alpha-cristobalite SiO2 (101) surface carrying 4.9 × 10¹⁴ single silanols/cm², band of the antisymmetric C-H stretch of CH3 bonded to Si (6 modes per cell) at the reacting site before the step O-SiMe3* + SiH(NMe2)3 → O-SiH(NMe2)2* + SiMe3(NMe2) (earlier: SiMe3(NMe2) binds at O-H and loses NMe2 as HNMe2), 1.6 nm² supercell | r2SCAN+rVV10 | ⟨d⟩ of the stretching bonds 1.095 Å | axial component of the bond's Cartesian interatomic force constant 30.0 eV/Å²